- Cu2InAlTe4 in I-4: AMSET without the carriers' screening of phonons (r2SCAN's bands fitted to HSE06's, with spin-orbit coupling) ratio of POP to total scattering rate for holes in the pristine crystal at T = 600 K 92 %, p-type power factor anisotropy at 600 K (AMSET, best-axis peak over worst-axis value at the same doping) 1.0, AMSET best-axis power factor S²σ at optimal hole doping at 600 K 24.2 μW/(cm K²), hole conductivity σ_p from AMSET (10¹⁹ holes/cm³, 600 K) 82 S/cm, hole drift mobility μ computed using AMSET at a carrier density of 10¹⁹ cm⁻³ and 600 K 51 cm2/V·s
- chalcopyrite MgGeP₂: AMSET without the carriers' screening of phonons (r2SCAN's bands fitted to HSE06's, with spin-orbit coupling) ratio of POP to total scattering rate for holes in the pristine crystal at T = 600 K 91 %, p-type power factor anisotropy at 600 K (AMSET, best-axis peak over worst-axis value at the same doping) 1.1, AMSET best-axis power factor S²σ at optimal hole doping at 600 K 21.3 μW/(cm K²), hole conductivity σ_p from AMSET (10¹⁹ holes/cm³, 600 K) 53 S/cm, hole drift mobility μ computed using AMSET at a carrier density of 10¹⁹ cm⁻³ and 600 K 33 cm2/V·s